First-principles data

We ran GGA-PBE on KNbO3 [Pm-3m] (+1.5% shear strain between [001] and [110]) and found that its E_strain is 0.866 meV per atom and its shear component of the stress tensor is 1.407 GPa.